When Al substituting for Zn (site 4 of 4) in Cd2Zn4SSe5 in Cm (1 in 12) is calculated with HSE06 (remark: doubtful), the substitution energy is 1.0 eV.
We ran LDA on Ir on the Cd site in CdAs2 in I4122 (1 in 8) (remark: doubtful: it includes the strain energy of another functional's geometry) and found that its substitution energy is 1.9 eV.
When Y on the Ca site in CaAg2 in Imma (1 in 8) is calculated with r2SCAN+SOC (remark: doubtful: it includes the strain energy of another functional's geometry), the substitution energy is 0.1 eV.
We ran r2SCAN on Si on the Ti site in delta′-Ti2N (1 in 20) and found that its substitution energy is 3.2 eV.
We ran HSE06 on P on the Te site in CuCo2Te4 in I41/amd (1 in 16) and found that its substitution energy is 0.9 eV.
When Te on the Ga site in GaAs (1 in 27) is calculated with PBEsol (remark: doubtful), the substitution energy is 2.9 eV.
We ran PBEsol on Si substituting for Al in HfGaAl2 in I4/mmm (1 in 18) and found that its substitution energy is -0.2 eV.
When Pb substituting for Cr in C15 NbCr2 in Fd-3m (1 in 16) is calculated with PET-OMat-S (machine-learned potential), the substitution energy is 2.0 eV.
When Pt on the Fe site in Mn3FeB4 in Pm (1 in 4) is calculated with HSE06 (remark: doubtful: it includes the strain energy of another functional's geometry), the substitution energy is 0.4 eV.
When Al substituting for Ta (site 1 of 2) in 4Hb-TaS2 in P63/mmc (1 in 12) is calculated with rMS-RPBEl (remark: doubtful: it includes the strain energy of another functional's geometry), the substitution energy is 0.7 eV.
When Co on the Al site (next to 6 Al and 8 Ru) in Ru2Al3 in I4/mmm (1 in 15) is calculated with r2SCAN, the substitution energy is 2.0 eV.
When Ga substituting for Au (site 1 of 4) in Mg2Au9Zn in P4/mmm (1 in 18) is calculated with r2SCAN+SOC (remark: doubtful), the substitution energy is 0.1 eV.
We ran PBEsol on P on the B site in AlB2-type ZrB2 in P6/mmm (1 in 16) and found that its substitution energy is 2.0 eV.
We ran PBEsol on Te substituting for Sb in In4AlP3Sb2 in I-4m2 (1 in 6) (remark: doubtful: it relaxed to a cell whose proportions differ from the given one's by over 8%) and found that its substitution energy is 0.3 eV.
We ran HSE06 on Sb on the Bi site in La8Bi3Te4Se in R-3m (1 in 6) and found that its substitution energy is -0.5 eV.
We ran r2SCAN+SOC on Nb on the W site (next to 12 V and 2 W) in V13W3 in Amm2 (1 in 6) and found that its substitution energy is 0.4 eV.
When Cl substituting for S (site 3 of 3) in TiSn3S7Se in R3m (1 in 14) is calculated with PET-OMAD-S (machine-learned potential), the substitution energy is -0.9 eV.
When Pd on the Mn site in Cu2Sb-type MnAlGe in P4/nmm (1 in 8) is calculated with PBEsol, the substitution energy is -0.3 eV.
We ran PBEsol on Be on the Pb site in rock-salt PbSe (1 in 16) and found that its substitution energy is 0.6 eV.
When Ru on the Pt site in PtN2 in Pa-3 (1 in 8) is calculated with SCAN (remark: doubtful: it includes the strain energy of another functional's geometry), the substitution energy is 1.2 eV.
When Cd on the Ga site (site 2 of 2) in ordered In0.5Ga0.5Se in Pmm2 (1 in 8) is calculated with HSE06+D3(BJ) (remark: doubtful: it includes the strain energy of another functional's geometry), the substitution energy is 1.2 eV.
We ran r2SCAN+SOC on As substituting for Sb (9-fold site) in BaPd6Sb4 in P-6m2 (1 in 12) and found that its substitution energy is 0.4 eV.
We ran HSE06 on Pd substituting for Cu in LaCu2Al3 in P6/mmm (1 in 18) (remark: doubtful: it includes the strain energy of another functional's geometry) and found that its substitution energy is -1.7 eV.
We ran MACE-MPA-0 (machine-learned potential) on Li on the Zn site in PbZn3S4 in P-43m (1 in 12) and found that its substitution energy is -1.3 eV.
We ran SevenNet-0 (machine-learned potential) on Mo on the Hg site in stannite Cu2HgSnTe4 (1 in 4) and found that its substitution energy is 1.5 eV.
When In substituting for Ge in BeHgGeSe4 in I-4 (1 in 5) is calculated with HSE06 (remark: doubtful: it includes the strain energy of another functional's geometry), the substitution energy is 0.7 eV.
When In on the Cd site in Cu2CdO4 in I41/a (1 in 4) is calculated with OFR2 (remark: doubtful: it includes the strain energy of another functional's geometry), the substitution energy is -1.6 eV.
We ran mBEEF on Sb on the Ta site in 2H-TaSe2 in P63/mmc (1 in 8) (remark: doubtful: it includes the strain energy of another functional's geometry) and found that its substitution energy is 3.2 eV.
When Pb substituting for Ge (site 3 of 3) in K2Cu3Ge5O14 in P-1 (1 in 5) is calculated with r2SCAN, the substitution energy is 3.5 eV.
When Al on the Zn site (site 3 of 3) in ordered Mg0.375Cd0.25Zn0.375O in Pm (1 in 6) is calculated with vdW-DF2 (remark: doubtful: it includes the strain energy of another functional's geometry), the substitution energy is -3.7 eV.
When C on the N site in ScZrN2 in R-3m (1 in 14) is calculated with LDA (remark: doubtful: it includes the strain energy of another functional's geometry), the substitution energy is 2.9 eV.
We ran BEEF-vdW on Se on the O site (site 2 of 3) in BaSrPtO3 in C2/m (1 in 18) (remark: doubtful: it includes the strain energy of another functional's geometry) and found that its substitution energy is 2.6 eV.